Calculated properties

According to HSE06 hybrid DFT, a H–Ag defect pair (Hᵢ–Ag_Zn) in wurtzite ZnO (charge +1, spin 1/2, about Cs symmetry, nucleus: Ag with 3 O at 2.02 to 2.17 Å and 1 H at 2.05 Å, part of the defect and with the most spin) (remark: transition-metal guests' couplings missed their lab check; sensitive to the k-mesh; the orbital term is left out, and may be large) has an isotropic ¹⁰⁷Ag hyperfine coupling a of 14.3 MHz and an axial ¹⁰⁷Ag hyperfine coupling b (A∥ = a + 2b) of 25.4 MHz.